Computed values

- CoAl film grown by thermal ALD from sequential CoH(PF₃)₄ and AlH(CH₃)₂ exposures, in that order, on Al/Co-terminated CoAl(110), doses: 10 Pa for 2 s then 100 Pa for 10 s, with 5 s purges: a mean-field microkinetic model on RPBE//rev-vdW-DF2 (worse than guessing on published processes) (remark: this model missed its lab check; growth from the precursor alone may be false; no growth of CoAl, with solid C favoured; that may be false, as this functional puts deposition too far uphill) net Al atom uptake per ALD cycle at 400 °C 0.00 atoms/nm², net Co atom uptake per ALD cycle at 400 °C 0.00 atoms/nm²
- thermal ALD of TiAl on Al-terminated γ-TiAl(110) from TiBr4, then Al(N(CH3)2)3, then H2, doses: 10 Pa for 2 s then 100 Pa for 10 s then 100 Pa for 10 s, with 5 s purges: a mean-field microkinetic model on r2SCAN+rVV10//rev-vdW-DF2 (worse than guessing on published processes) (remark: this model missed its lab check; saturation is unsure, as dense layers rebuild the surface; the slab's lower magnetic state isn't used; etching, with solid TiC favoured; that may be false, as this functional puts deposition too far uphill; the amount may depend on the film's assumed reach) net Al atom uptake per ALD cycle at 300 °C -3.5 atoms/nm², net Ti atom uptake per ALD cycle at 300 °C -3.5 atoms/nm², net Al atom uptake per ALD cycle at 400 °C -7.5 atoms/nm², net Ti atom uptake per ALD cycle at 400 °C -7.5 atoms/nm²
- thermal atomic layer deposition of Al₃Ta from TaF₅, followed by AlI₃ and then H₂, on the Al-terminated Al₃Ta(110) surface, doses: 10 Pa for 2 s then 100 Pa for 10 s then 100 Pa for 10 s, with 5 s purges: a mean-field microkinetic model on RPBE//rev-vdW-DF2 (worse than guessing on published processes) (remark: this model missed its lab check; no growth of Al3Ta; that may be false, as this functional puts deposition too far uphill; not yet steady) net Al atom uptake per ALD cycle at 100 °C 0.00 atoms/nm², net Ta atom uptake per ALD cycle at 100 °C 0.0053 atoms/nm²
- thermal ALD of RhAl on Al/Rh-terminated RhAl(110) from Rh(C2H4)2Cp, then Al(CH3)3, doses: 10 Pa for 2 s then 100 Pa for 10 s, with 5 s purges: a mean-field microkinetic model on r2SCAN+rVV10//rev-vdW-DF2 (worse than guessing on published processes) (remark: this model missed its lab check; the model has no sink for the precursor's carbon, so any that stays limits growth; the cycles deposit an excess of the co-reactant's metal, with solid C favoured; the co-reactant alone keeps depositing its own metal) net Al atom uptake per ALD cycle at 400 °C 5.8 atoms/nm², net Rh atom uptake per ALD cycle at 400 °C 0.0053 atoms/nm²
- thermal ALD of Al3Sc on Al/Sc-terminated Al3Sc(111) from Sc(N(CH3)2)3, then AlCl3, then H2, doses: 10 Pa for 2 s then 100 Pa for 10 s then 100 Pa for 10 s, with 5 s purges: a mean-field microkinetic model on RPBE//rev-vdW-DF2 (worse than guessing on published processes) (remark: this model missed its lab check; growth from the precursor alone may be false; the model has no sink for the precursor's carbon, so any that stays limits growth; saturation is unsure, as dense layers rebuild the surface; no growth of Al3Sc, with solid ScCl3 favoured; that may be false, as this functional puts deposition too far uphill) net Al atom uptake per ALD cycle at 100 °C -0.16 atoms/nm², net Sc atom uptake per ALD cycle at 100 °C -0.054 atoms/nm²
- thermal ALD, film: Al₃Ti, starting surface: Al₃Ti(110), Al-terminated, pulse sequence: TiCl₄, Al(C₂H₅)₃, doses: 10 Pa for 2 s then 100 Pa for 10 s, with 5 s purges: a mean-field microkinetic model on r2SCAN+rVV10//rev-vdW-DF2 (worse than guessing on published processes) (remark: this model missed its lab check; saturation is unsure, as dense layers rebuild the surface; etching, with solid C favoured; that may be false, as this functional puts deposition too far uphill; the amount may depend on the film's assumed reach; the co-reactant alone keeps depositing its own metal) net Al atom uptake per ALD cycle at 400 °C -8.5 atoms/nm², net Ti atom uptake per ALD cycle at 400 °C -2.8 atoms/nm²
- thermal ALD, film: RuAl, starting surface: RuAl(100), Al-terminated, pulse sequence: Ru(CO)₅, Al(CH₃)₃, doses: 10 Pa for 2 s then 100 Pa for 10 s, with 5 s purges: a mean-field microkinetic model on optB88-vdW//rev-vdW-DF2 (worse than guessing on published processes) (remark: this model missed its lab check; growth from the precursor alone may be false; the model has no sink for the precursor's carbon, so any that stays limits growth; no growth of RuAl, with solid C favoured; that may be false, as this functional puts deposition too far uphill; not yet steady) net Al atom uptake per ALD cycle at 300 °C 0.028 atoms/nm², net Ru atom uptake per ALD cycle at 300 °C 0.00 atoms/nm²
- thermal ALD of CuAl2 on Al-terminated θ-CuAl2(001) from Cu(hfac)(vtms), then Al(CH3CH(CH2)CH3)3, doses: 10 Pa for 2 s then 100 Pa for 10 s, with 5 s purges, hfac: hexafluoroacetylacetonate, vtms: vinyltrimethylsilane, SiC5H12: a mean-field microkinetic model on r2SCAN+rVV10//rev-vdW-DF2 (worse than guessing on published processes) (remark: this model missed its lab check; the model has no sink for the precursor's carbon, so any that stays limits growth; saturation is unsure, as dense layers rebuild the surface; no growth of CuAl2, with solid C favoured; that may be false, as this functional puts deposition too far uphill; the co-reactant alone keeps depositing its own metal; not yet steady) net Al atom uptake per ALD cycle at 400 °C 0.42 atoms/nm², net Cu atom uptake per ALD cycle at 400 °C 0.074 atoms/nm²
- thermal ALD of NiAl on Al/Ni-terminated NiAl(110) from Ni(iPr-dad)2, then Al(N(CH3)2)3, then H2, doses: 10 Pa for 2 s then 100 Pa for 10 s then 100 Pa for 10 s, with 5 s purges, iPr-dad: 1,4-diisopropyl-1,4-diazabutadiene: a mean-field microkinetic model on r2SCAN+rVV10//rev-vdW-DF2 (worse than guessing on published processes) (remark: this model missed its lab check; the model has no sink for the precursor's carbon, so any that stays limits growth; self-limited growth) net Al atom uptake per ALD cycle at 400 °C 0.58 atoms/nm², net Ni atom uptake per ALD cycle at 400 °C 0.72 atoms/nm²
- thermal ALD of IrAl on Al/Ir-terminated IrAl(110) from Ir(C2H4)2Cp, then Al(N(CH3)2)3, then H2, doses: 10 Pa for 2 s then 100 Pa for 10 s then 100 Pa for 10 s, with 5 s purges: a mean-field microkinetic model on rev-vdW-DF2 (worse than guessing on published processes) (remark: this model missed its lab check; the model has no sink for the precursor's carbon, so any that stays limits growth; self-limited growth, off the film's composition, with solid C favoured) net Al atom uptake per ALD cycle at 400 °C 7.2 atoms/nm², net Ir atom uptake per ALD cycle at 400 °C 2.4 atoms/nm²